Pd7InSb2 in I4/mmm, No. 139 by PET-MAD-S 1.6 (machine-learned potential) (remark: without LO-TO splitting) → top optical phonon 203 cm⁻¹
Sr2Zr3O8 in C2/m, No. 12 by MACE-MPA-0+D3(BJ) (machine-learned potential) (remark: without LO-TO splitting) → top optical phonon 602 cm⁻¹
Ti2Co2Al in P4/mbm, No. 127 by EAM (force field) (remark: doubtful: it relaxed to a cell whose proportions differ from the given one's by over 8%; without LO-TO splitting) → top optical phonon 336 cm⁻¹
Ga2Al2AsSb3 in Cm by DFT (PBEsol) (remark: without LO-TO splitting) → top optical phonon 345 cm⁻¹
V5Pd in C2/m, No. 12 by DFT (PBEsol) (remark: without LO-TO splitting) → top optical phonon 326 cm⁻¹
Nb3MoRu in Cmcm, No. 63 by DFT (PBEsol) (remark: without LO-TO splitting) → top optical phonon 258 cm⁻¹
Sc2Zr2O7 in C2/m, No. 12 by SevenNet-0 (machine-learned potential) (remark: without LO-TO splitting) → top optical phonon 844 cm⁻¹
ordered Mg0.5Cd0.5O in Pmmn, No. 59 by DFT (PBEsol) (remark: without LO-TO splitting) → top optical phonon 497 cm⁻¹
BiAsS3 in Pnma, No. 62 by PET-OMat-S (machine-learned potential) (remark: without LO-TO splitting) → top optical phonon 322 cm⁻¹
Y3NiGa3Si2 in P-62m by PET-OMat-S (machine-learned potential) (remark: without LO-TO splitting) → top optical phonon 304 cm⁻¹
Zr3Te in P4/mmm, No. 123 by DFT (PBEsol) (remark: without LO-TO splitting) → top optical phonon 201 cm⁻¹
Zr2AsN in P4/mmm, No. 123 by DFT (PBEsol) (remark: without LO-TO splitting) → top optical phonon 358 cm⁻¹